{"compound": "O dangling bond (backed by one Ge) near the interface of GeO2 on Ge(001)", "system": "5.0 Å into the amorphous GeO2 from interface 2", "method": "HISS", "remark": "one site in one model; the same calculation in HSE06 missed its lab check", "Et − Ev (0/-1), Ge [eV]": 0.22}